Within rev-vdW-DF2 with HSE06 band edges, the point defect Nb_Si in alpha-Si3N4 (substitutional on Wyckoff site 6c, surrounded by 4 nitrogen atoms at a mean 1.74 Å, atoms taken from and returned to the pure elements) (remark: not checked against measurements) is found to have a defect formation energy at mid-gap of 2.96 eV and a ground-state defect charge for EF − EV = Eg/2 of 1 e.

Within rev-vdW-DF2 with HSE06 band edges, the point defect Cr_Te in α-TeO2 [P41212] (each chemical potential set to the energy per atom of the pure element) (remark: not checked against measurements) is found to have a defect formation energy at mid-gap of -1.30 eV and a ground-state defect charge for EF − EV = Eg/2 of 0.00 e.

Ru on Al's site in In3AlAs4 [P-43m] (an ordered alloy, with the pure elements as reservoirs) was studied in r2SCAN+rVV10 with HSE06 band edges (remark: not checked against measurements), where its defect formation energy at mid-gap equals 2.52 eV and its ground-state defect charge for EF − EV = Eg/2 equals 1 e.

Within rev-vdW-DF2 with HSE06 band edges, the point defect Sn_Te in 2H-MoTe2 [P63/mmc] (each chemical potential set to the energy per atom of the pure element) (remark: not checked against measurements) is found to have a defect formation energy at mid-gap of 1.84 eV and a ground-state defect charge for EF − EV = Eg/2 of 0.00 e.

The point defect Al_i in Pb2ZrTiO6 [R3m] (each chemical potential set to the energy per atom of the pure element) was studied in rev-vdW-DF2 with HSE06 band edges (remark: a lower state may be missing; not checked against measurements), where its defect formation energy at mid-gap equals -2.02 eV and its ground-state defect charge for EF − EV = Eg/2 equals 3 e.

Within HSE06, the point defect Co_i in molybdenite (MoS2) [P63/mmc] (each chemical potential set to the energy per atom of the pure element) (remark: a lower state may be missing; a hybrid suits this metal reservoir poorly; not checked against measurements) is found to have a defect formation energy at mid-gap of 0.85 eV, a ground-state defect charge for EF − EV = Eg/2 of 1 e, a formation energy in the +1 charge state with the Fermi level at the valence band maximum of 0.13 eV, a formation energy in the 0 charge state with the Fermi level at the valence band maximum of 1.21 eV and a formation energy in the -1 charge state with the Fermi level at the valence band maximum of 2.60 eV.

The point defect Si_Al in AlN (each chemical potential set to the energy per atom of the pure element) was studied in rev-vdW-DF2 with HSE06 band edges (remark: not checked against measurements), where its defect formation energy at mid-gap equals 0.68 eV and its ground-state defect charge for EF − EV = Eg/2 equals 1 e.

Within HSE06, the point defect Ti_Dy in cubic Dy2O3 (site 8a, first shell 6 × O at 2.28 Å on average, μi = μi(elemental)) (remark: a hybrid suits this metal reservoir poorly; the guest's 4f shell is frozen; not checked against measurements) is found to have a defect formation energy at mid-gap of 0.61 eV, a ground-state defect charge for EF − EV = Eg/2 of 1 e, a formation energy in the +1 charge state with the Fermi level at the valence band maximum of -2.13 eV, a formation energy in the 0 charge state with the Fermi level at the valence band maximum of 1.59 eV and a formation energy in the -1 charge state with the Fermi level at the valence band maximum of 6.95 eV.

Within r2SCAN with HSE06 band edges, the point defect La_Sc in cubic Sc2O3 (site 8a, first shell 6 × O at 2.12 Å on average, μi = μi(elemental)) (remark: not checked against measurements) is found to have a defect formation energy at mid-gap of 1.78 eV and a ground-state defect charge for EF − EV = Eg/2 of 0.00 e.

The point defect Ca_Si in zinc-blende GeSi (each chemical potential set to the energy per atom of the pure element) was studied in HSE06 (remark: not checked against measurements), where its defect formation energy at mid-gap equals 2.55 eV, its ground-state defect charge for EF − EV = Eg/2 equals -1 e, its formation energy in the -1 charge state with the Fermi level at the valence band maximum equals 3.10 eV and its formation energy in the -2 charge state with the Fermi level at the valence band maximum equals 3.71 eV.

The point defect Cd_Ga in CuAu-ordered GaAlAs2 (ordered structure, atoms exchanged with the bulk elements) was studied in r2SCAN with HSE06 band edges (remark: not checked against measurements), where its defect formation energy at mid-gap equals 0.79 eV and its ground-state defect charge for EF − EV = Eg/2 equals -1 e.

Within rev-vdW-DF2 with HSE06 band edges, a vanadium-on-zinc substitution in ZnInGaO4 [R3m] (each chemical potential set to the energy per atom of the pure element) (remark: an unsure finite-size correction; not checked against measurements) is found to have a defect formation energy at mid-gap of -4.50 eV and a ground-state defect charge for EF − EV = Eg/2 of 3 e.

The point defect Nb_Zn in ZnO (each chemical potential set to the energy per atom of the pure element) was studied in r2SCAN with HSE06 band edges (remark: an unsure finite-size correction; not checked against measurements), where its defect formation energy at mid-gap equals -3.38 eV and its ground-state defect charge for EF − EV = Eg/2 equals 3 e.

Within rev-vdW-DF2 with HSE06 band edges, the point defect Ge_Mg in normal spinel MgAl2O4 (each chemical potential set to the energy per atom of the pure element) (remark: not checked against measurements) is found to have a defect formation energy at mid-gap of 4.12 eV and a ground-state defect charge for EF − EV = Eg/2 of 2 e.

Within HSE06, the point defect Y_Ga in β-Ga2O3 [C2/m] (4i site, CN = 6 (O), d_avg = 2.00 Å, each μ equal to that of the pure element) (remark: a hybrid suits this metal reservoir poorly; not checked against measurements) is found to have a defect formation energy at mid-gap of -3.52 eV, a ground-state defect charge for EF − EV = Eg/2 of 0.00 e and a formation energy in the 0 charge state with the Fermi level at the valence band maximum of -3.52 eV.

Within HSE06, the point defect Mn_i in Ge (each chemical potential set to the energy per atom of the pure element) (remark: an unsure finite-size correction; a lower state may be missing; a hybrid suits this metal reservoir poorly; not checked against measurements) is found to have a defect formation energy at mid-gap of 1.61 eV, a ground-state defect charge for EF − EV = Eg/2 of 2 e, a formation energy in the +2 charge state with the Fermi level at the valence band maximum of 0.85 eV and a formation energy in the +1 charge state with the Fermi level at the valence band maximum of 1.32 eV.

The point defect Ag_C in cubic diamond (C) (each chemical potential set to the energy per atom of the pure element) was studied in rev-vdW-DF2 with HSE06 band edges (remark: not converged with the cell's size; not checked against measurements), where its defect formation energy at mid-gap equals 14.50 eV and its ground-state defect charge for EF − EV = Eg/2 equals 0.00 e.

Within HSE06, the point defect P_Al in alpha-Al2O3 (each chemical potential set to the energy per atom of the pure element) (remark: not checked against measurements) is found to have a defect formation energy at mid-gap of 6.37 eV, a ground-state defect charge for EF − EV = Eg/2 of 2 e, a formation energy in the +2 charge state with the Fermi level at the valence band maximum of -1.74 eV, a formation energy in the 0 charge state with the Fermi level at the valence band maximum of 7.73 eV, a formation energy in the -1 charge state with the Fermi level at the valence band maximum of 13.84 eV and a formation energy in the -2 charge state with the Fermi level at the valence band maximum of 19.98 eV.

Fe on W's site in 2H-WS2 [P63/mmc] (with the pure elements as reservoirs) was studied in r2SCAN+rVV10 with HSE06 band edges (remark: not checked against measurements), where its defect formation energy at mid-gap equals 3.25 eV and its ground-state defect charge for EF − EV = Eg/2 equals -1 e.

Within rev-vdW-DF2 with HSE06 band edges, the point defect H_P in GaP (each chemical potential set to the energy per atom of the pure element) (remark: not checked against measurements) is found to have a defect formation energy at mid-gap of 2.95 eV and a ground-state defect charge for EF − EV = Eg/2 of 0.00 e.

Within r2SCAN with HSE06 band edges, N on O's site in anatase TiO2 [I41/amd] (with the pure elements as reservoirs) (remark: not checked against measurements) is found to have a defect formation energy at mid-gap of 4.49 eV and a ground-state defect charge for EF − EV = Eg/2 of 4 e.

Within HSE06, the point defect Ga_Al in AlSb (each chemical potential set to the energy per atom of the pure element) (remark: not checked against measurements) is found to have a defect formation energy at mid-gap of 0.08 eV, a ground-state defect charge for EF − EV = Eg/2 of 0.00 e and a formation energy in the 0 charge state with the Fermi level at the valence band maximum of 0.08 eV.

Within rev-vdW-DF2 with HSE06 band edges, the point defect K_i in InAs (each chemical potential set to the energy per atom of the pure element) (remark: a lower state may be missing; not checked against measurements) is found to have a defect formation energy at mid-gap of 0.54 eV and a ground-state defect charge for EF − EV = Eg/2 of 1 e.

Within r2SCAN+rVV10 with HSE06 band edges, the point defect Al_i in α-GeSe (each chemical potential set to the energy per atom of the pure element) (remark: a lower state may be missing; not checked against measurements) is found to have a defect formation energy at mid-gap of 0.74 eV and a ground-state defect charge for EF − EV = Eg/2 of 1 e.